Calculated properties

* FeCo2Al3 (#123), (110) surface plane, 8.0 Å film: PBEsol WF 4.83 eV
* MgCdS2, (010) film, about 13 Å thick, with Hg for the outermost Mg: PBEsol mean NN distance 2.628 angstrom, vertical distance between the top and bottom atoms 10.85 angstrom, nearest-neighbor distance between a substituted site and the rest of the film 2.648 angstrom
* Au2Zn2In (P4/mbm), (100) surface, 7.8 Å film: PBEsol DOS within ~0.2 eV of EF 0.367 states/eV per atom
* Ca4AuAg2In (R-3m), Y substituting for Ca (14-fold site), 1 in 16: HSE06 DOS within ~0.4 eV of EF 0.457 states/eV per atom
* Ti4MoC4 (#87), (001) surface plane, 6.5 Å film: r2SCAN+SOC DOS within ~0.2 eV of EF 0.400 states/eV per atom
* rutile SnO2 (P42/mnm), Br substituting for O, 1 in 16: r2SCAN substitution energy E_sub 5.31 eV
* Hf2IrSi2, (100)-cut slab, about 8 Å thick (on the ordered crystal's own axes), with Ru for the outermost Ir: r2SCAN theoretical bandgap energy 0.00 eV
* Bi4STe5 (#1), selenium at the tellurium position (site 5 of 5), 1 in 15: r2SCAN+D3(BJ) lattice parameter a 4.318 angstrom, b-axis lattice constant 7.470 angstrom, length of lattice vector c 10.62 angstrom, avg. dopant–NN distance (3 neighbors) 2.891 angstrom, volumetric strain based on volume per atom -1.254 %
* Fr4HfTe4 (#121), (110) surface plane, 10.9 Å film: r2SCAN surface energy 0.19 J/m^2
* HfTiNi2Cu2In2 (P-4m2), Tl substituting for In (site 1 of 2), 1 in 8: LDA (remark: doubtful: it includes the strain energy of another functional's geometry) substitution energy E_sub 0.86 eV
* TaWMo5 (I4mm), Ti substituting for Mo (site 1 of 5), 1 in 25: PBEsol DOS within ~0.4 eV of EF 0.521 states/eV per atom
* TiCrN (#129), neutral nitrogen vacancy, 24-atom cell, from the pure elements: HSE06 (remark: doubtful: it includes the strain energy of another functional's geometry) ΔEf 3.07 eV
* GdO2 (#12), (010) surface plane, 5.8 Å film: PBEsol largest on-site spin moment 6.851 μ_B
* C15 NbCr2 (Fd-3m), Cu substituting for Nb, 1 in 8: PBEsol substitution energy E_sub 1.16 eV
* Fe3Ni20B6 (Fm-3m), neutral B vacancy, 29-atom cell: PBEsol DOS within ~0.4 eV of EF 0.886 states/eV per atom, spin polarisation of the electronic states near the Fermi level -26.26 %, M_tot per cell 13.03 μ_B, largest on-site spin moment 3.072 μ_B
* 1T-vanadium disulfide, iron at the vanadium position, 25% Fe: r2SCAN+D3(BJ) (remark: doubtful) lattice parameter a 3.216 angstrom, length of lattice vector c 5.715 angstrom, avg. dopant–NN distance (6 neighbors) 2.284 angstrom, volumetric strain based on volume per atom -1.973 %
* antifluorite magnesium germanide, neutral copper in an interstitial position, 24-atom cell, Ge-rich: r2SCAN ΔEf 1.17 eV
* Au5Cu7 (#12), neutral oxygen in an interstitial position, 36-atom cell, Au-rich: PBEsol ΔEf -0.06 eV
* Fe14AlSi (#123), nickel at the iron position (site 3 of 5), 1 in 28: SevenNet-0 (machine-learned potential) substitution energy E_sub 0.14 eV
* B1 aluminum nitride, chlorine at the nitrogen position, 3.7% Cl: r2SCAN M_tot per cell 2 μ_B, largest on-site spin moment 0.262 μ_B
* In3AlAs4 (Pm), neutral Al vacancy (site 1 of 2), 32-atom cell: HSE06 theoretical largest spacing between adjacent energy levels near the Fermi level 0.656 eV, theoretical E_gap (HOMO-LUMO) 0.000 eV
* V4Rh4Co (#139), (001) surface plane, 3.6 Å film: PBEsol WF 4.56 eV
* MnGa2O4 (manganese gallate) (#12): PBEsol+DMFT (remark: not the ground state) theoretical bandgap energy 3.15 eV
* LaScAl4 (#51), cadmium at the aluminum position (site 1 of 3), 1 in 16: LDA (VWN) DOS within ~0.4 eV of EF 0.622 states/eV per atom
* Cu2GeS2Te (#44): HSEsol theoretical Eg^dir 1.189 eV, hole effective mass (harmonic mean over directions) 0.283 mₑ
* NiC2O4 (P21/c), neutral O vacancy (2-fold site), 28-atom cell: r2SCAN (remark: not the ground state) M_tot per cell 8 μ_B, largest on-site spin moment 1.706 μ_B
* InGaAl2O6 (#15), (001) surface plane, 10.4 Å film: PBEsol theoretical bandgap energy 1.64 eV
* V6Au (#148), (10-10) surface plane, 6.4 Å film: HSE06 WF 4.32 eV
* AuGaS2 (R-3m), (11-20) surface, 5.4 Å film: PBEsol (remark: doubtful: the cell's symmetry or starting geometry may have kept it from a lower structure) ionization potential 5.82 eV
* SnGeTe3 (#46), (010) surface plane, 18.9 Å film: HSE12 theoretical bandgap energy 0.00 eV
* ScCoIn5 (#123), neutral indium vacancy (11-fold site), 28-atom cell, from the pure elements: r2SCAN ΔEf 0.92 eV
* Ag2CdSiSe2Te2 (#42), arsenic at the tellurium position, 1 in 8: PBEsol substitution energy E_sub 0.63 eV